β-Si3N4, Ir on the Si site (Ir_Si), charge -1, spin 1, about Cs symmetry, nucleus: N with 2 Si at 1.66 Å and 1 Ir at 2.03 Å, 2.03 Å from the atom with the most spin, mean of 2 alike; r²SCAN on HSE06 geometries (remark: the ground state is unsure); e²Qq/h (¹⁴N): -1.81 MHz; integrated spin magnetization in the atom's Voronoi volume: 0.155 electrons
GaN, F-Li pair (F_N–Li_Ga), charge +1, spin 1/2, about Cs symmetry, nucleus: N with 4 Ga at 1.94 to 1.95 Å, 3.0 Å from the atom with the most spin; r²SCAN on HSE06 geometries; e²Qq/h (¹⁴N): 0.43 MHz; integrated spin magnetization in the atom's Voronoi volume: 0.055 electrons